DFT results

crystal	symmetry	functional	result
monoclinic HfFe2Pd8	C2/m, No. 12	DFT-r2SCAN	magnetization 0.53 T; spin polarization at E_F -25 %
Cs7SbH2Br2	Imm2	DFT-HSE06	calculated band gap 1.34 eV
monoclinic Cs3NaV2Br9	C2/m, No. 12	r2SCAN+U+rVV10	energy above the convex hull 41 meV atom⁻¹; crystal density 4.43 g/cc
rhombohedral Mo3Mn3Si2	R32, No. 155	DFT-r2SCAN	unsigned quadrupole coupling constant (QCC) of Mn 16.6 MHz; Mn NQR frequency ν_NQR (highest line) 4.70 MHz; principal component of the electric field gradient at the silicon site -0.33 ×10²¹ V/m²; EFG asymmetry (Si) 0.21
TiTaSe4	P2/m	r2SCAN+rVV10	unscreened plasma frequency 3.45 eV; v_F,rms 5.32 ×10⁵ m/s; ρλ 22.5 ×10⁻¹⁶ Ω m²; plasma frequency along the direction where it is lowest 1.09 eV; max. plasma freq. 4.37 eV; ρλ product along the best axis 14.3 ×10⁻¹⁶ Ω m²
hexagonal HfTi5	P-62m, No. 189	DFT-r2SCAN	DOS at the Fermi level 0.89 per eV per atom
triclinic ThP4O12	P-1, No. 2	DFT-r2SCAN	mean Bader atomic volume of thorium 17.0 Å^3; mean Bader atomic volume of phosphorus 2.8 Å^3; mean Bader atomic volume of oxygen 16.2 Å^3
monoclinic AuZn5	Cm, No. 8	DFT-r2SCAN	V/N 14.7 Å³ per atom
rhombohedral Sc3S2	R-3m, No. 166	DFT-r2SCAN	σ_abs/V for a small spherical nanoparticle in water at λ = 400–700 nm 33 μm²/μm³; σ_abs/V for a small spherical nanoparticle in water at λ = 700–1350 nm 6.9 μm²/μm³
Ca6Si2NF	Fm-3m	DFT-r2SCAN	pressure derivative of the band gap -27.3 meV/GPa; calculated slope of E_g versus the natural logarithm of volume 1.51 eV; calculated rate of change of the minimum vertical gap with the natural logarithm of volume 1.51 eV; bulk modulus −V(∂P/∂V) 55.4 GPa
hexagonal LaMn2Ir3	P6/mmm, No. 191	DFT-r2SCAN	principal component of the electric field gradient at the lanthanum site 3.56 ×10²¹ V/m²; EFG asymmetry (La) 0.00; unsigned quadrupole coupling constant (QCC) of La 17.7 MHz; La NQR frequency ν_NQR (highest line) 3.80 MHz; principal component of the electric field gradient at the manganese site -5.04 ×10²¹ V/m²; EFG asymmetry (Mn) 0.00
trigonal Ca3La2Ag4	P-3m1, No. 164	DFT-r2SCAN	principal component of the electric field gradient at the lanthanum site 0.17 ×10²¹ V/m²; EFG asymmetry (La) 0.00; unsigned quadrupole coupling constant (QCC) of La 0.852 MHz; La NQR frequency ν_NQR (highest line) 0.182 MHz
rhombohedral Ra2YbMoO6	R-3m, No. 166	r2SCAN+U	NN Mo–O separation 1.98 angstrom; NN Yb–O separation 2.25 angstrom; NN Ra–O separation 2.97 angstrom
trigonal CaRuVO6	P-31c, No. 163	DFT-r2SCAN	mean Ru spin magnetic moment including the spin polarization it induces 3 Bohr magnetons
orthorhombic Sc5CoAg2	Pbam, No. 55	DFT-r2SCAN	principal component of the electric field gradient at the cobalt site 6.85 ×10²¹ V/m²; EFG asymmetry (Co) 0.31; unsigned quadrupole coupling constant (QCC) of Co 69.6 MHz; Co NQR frequency ν_NQR (highest line) 14.8 MHz; principal component of the electric field gradient at the silver site 6.52 ×10²¹ V/m²; EFG asymmetry (Ag) 0.93
orthorhombic Ti6CoIr5	Cmmm, No. 65	DFT-r2SCAN	maximum local spin magnetic moment μ_spin within a sphere 1.67 Bohr magnetons
Cs2USb2S6	C2/m	DFT-HSE06	calculated smallest direct gap 1.88 eV; bandgap calculated with spin–orbit coupling (SOC) 1.49 eV; calculated lowest direct energy gap with spin–orbit effects 1.63 eV
CuAu6Sn	P4/mmm	DFT-r2SCAN	L* value 84; redness (a*) 0.00; b* (CIELAB color) 7; chroma in the CIE L*a*b* colour space 7
monoclinic PSeS3	P21/c, No. 14	r2SCAN+rVV10 shifted to the HSE06 gap	589 nm refractive index along an indicatrix axis inclined at 4° to a 2.45; refractive index n along [010] at λ = 589 nm 2.49; refractive index at 589 nm approximately along c* 2.89
tetragonal LiBaZr2F11	I4/m, No. 87	DFT-r2SCAN	unsigned quadrupole coupling constant (QCC) of Ba 17.2 MHz; Ba NQR frequency ν_NQR (highest line) 8.61 MHz; principal component of the electric field gradient at the zirconium site 7.40 ×10²¹ V/m²; EFG asymmetry (Zr) 0.22; unsigned quadrupole coupling constant (QCC) of Zr 31.5 MHz; Zr NQR frequency ν_NQR (highest line) 9.37 MHz
FeZn13	C2/m	DFT-r2SCAN	NN Fe–Zn separation 2.51 angstrom; nearest-neighbour spacing d(Zn–Zn) 2.52 angstrom
orthorhombic La2Pt3Ga5	Ibam, No. 72	DFT-r2SCAN	DOS at E_F with SOC 0.49 per eV per atom
orthorhombic Ca4Au3Si	Pmm2, No. 25	DFT-r2SCAN	spectral width of the hyperbolic regime 0.00 eV; absorptive part ε_2 of the interband dielectric function averaged from 800 to 2500 nm 29
Sr2NiIn2	C2/m	DFT-r2SCAN	L* value 79; redness (a*) 0.00; b* (CIELAB color) 5; chroma in the CIE L*a*b* colour space 5